Calculations on ZrNbSi2 (Pmc21) with MACE-MPA-0 (machine-learned potential) yield a formation energy of -0.74 eV/atom.